At the r2SCAN meta-GGA level, Be [P6_3/mmc] (tensile axis ∥ [10-10], all other σij = 0) shows a length of the most stretched Be–Be bond at 12.5% tensile strain of 2.479 angstrom, a length of the most stretched Be–Be bond at 15% tensile strain of 2.522 angstrom, a length of the most stretched Be–Be bond at 17.5% tensile strain of 2.565 angstrom, a length of the most stretched Be–Be bond at 20% tensile strain of 2.607 angstrom, a length of the most stretched Be–Be bond at 22.5% tensile strain of 2.650 angstrom and a length of the most stretched Be–Be bond at 25% tensile strain of 2.693 angstrom. At the ωB97M-V/SMD//B3LYP-D4 with no outer waters level, Hf(C9H6NO)(OH)(H2O)5²⁺ (aq) (dodecahedral, singlet, ligand bound by 1 phenolic O and 1 ring N; ligand, in any protonation state: 8-hydroxyquinolinate) shows a bond order (Wiberg) between Hf and the ligand phenolic O of 0.65, a Wiberg bond index (WBI) for Hf–N(ligand ring) of 0.39, a Hf–OH Wiberg bond index of 0.87, a WBI_min(Hf–OH2) of 0.30 and a max Wiberg BO for Hf–aqua bonds of 0.37. At the r2SCAN on r2SCAN+rVV10 geometries level, a C atom (in C6H16NSi; bonded to 3 H and C; one of 4 alike) of reacted SiH3(NiPr2) (split into C6H16NSi (on Hf and O) and H (on Hf)) on HfO2(001) (monoclinic, clean surface) (adsorbed at an areal density of 0.95/nm²) (remark: the surface is metastable, as it has a lower form; other products may be lower) shows a ground-state Bader charge of C of -0.01 e, a Bader charge on core-ionised C, counting the hole's positive charge of -1.11 e, a ΔN_Bader of the adsorbate (core-hole state minus ground state, overestimates charge transfer) of 0.09 and an initial-state C 1s CLS range over like atoms (max − min) of 0.21 eV. At the binary-encounter-Bethe (BEB) theory on G0W0 levels//ωB97X-D3(BJ) level, gaseous SiMe3(OEt) (name: ethoxytrimethylsilane) (remark: not checked against measurements) shows a position of the maximum in the electron ionisation cross-section of 74 eV. At the HSE06 ΔSCF on r2SCAN geometries level, an In atom (neighbours O at 2.11, 2.15, 2.21, 2.26 and 2.26 Å; H at 1.85 Å; nearest metal Ga at 3.01 Å; 1.85 Å from the defect) at an O vacancy holding one H (charge -1; as H on metal; the missing O was bonded to 2 In and 1 Ga; nearest metals In at 1.9 Å, In at 2.0 Å, Ga at 2.8 Å, In at 3.4 Å and In at 3.4 Å) in amorphous In-Ga mixed oxide with a molar In-to-Ga ratio of 2:1 (remark: not checked against measurements; a learned potential made the glass; it may ionize in a larger cell; metals trap two of the electrons, and in HSE06 such forms are almost never as stable as charge +1; includes a lasting rearrangement of the glass; without the cell's charged background, about 0.2 eV higher per unit of positive charge) shows an EB(In 3d) − ⟨EB(In 3d, defect-free film)⟩ of -0.29 eV. At the harmonic transition-state theory on rev-vdW-DF2 level, SiH2I2* → SiH2I* + I* on Br-precovered, Si-terminated TaSi2(10-12) (7.9 Br/nm²) (in-plane cell area 1.53 nm²) (remark: this method missed its lab check on clean surfaces' barriers; the layer has a lower arrangement that the search missed; the surface itself rearranges; the layer rearranges into a higher form than its reference, and a lower one may exist; may include a further rebuilding of the surface; only an estimate, as no saddle converged) shows a log10(sr) at 300 °C, with sr the reactive sticking coefficient without blocking by the layer of -22.8. According to HSE06 hybrid DFT, a Cr atom occupying a B lattice site in zinc-blende BN (charge -2, spin 5/2, about Td symmetry, nucleus: B with 4 N at 1.55 to 1.57 Å, 3.61 Å from the atom with the most spin, mean of 6 alike) has a ¹¹B nuclear quadrupole coupling eQV_zz/h of -0.26 MHz, a quadrupolar asymmetry parameter ηQ of 0.63, a local spin population from Voronoi analysis of 0.004 electrons and a p-orbital spin population in the atom's PAW sphere of 0.001 electrons. According to RPBE//rev-vdW-DF2, CH3OH* → CH3* + OH* on the Mo(110) surface with 2.3 (EtCp) nm⁻² preadsorbed (in-plane cell area 1.75 nm²) (remark: not checked against measurements) has an energy change of the surface reaction, each species adsorbed on its own of -0.93 eV.